Simulation summary

1. Cs3 Nb1 O4 (I-42m): DFT (r2SCAN) heat of formation -2.33 eV/atom
2. Cl1 H1 Y1 (P4/nmm): r²SCAN+rVV10 heat of formation -1.48 eV/atom
3. Nb2 O1 Rb2 Se5 (P21): r²SCAN+rVV10 heat of formation -1.35 eV/atom
4. Mg4HgO5 (R-3m): DFT (r2SCAN) heat of formation -2.44 eV/atom
5. Au2 O7 Se2 (Pba2): DFT (r2SCAN) heat of formation -0.40 eV/atom
6. Al2 Mg1 S2 Te2 (R-3m): DFT (r2SCAN) heat of formation -1.05 eV/atom
7. CrB-type ThIr: DFT (r2SCAN) heat of formation -1.09 eV/atom
8. Y2Tl (P63/mmc): r²SCAN+rVV10 heat of formation -0.41 eV/atom